Calculated properties

Crystal; Space group; Method; Electron mean free path λ at room temperature (r2SCAN) [nm]
DyGa2Sn14; F-43m; phonons alone in r²SCAN, at 300 K; 6.0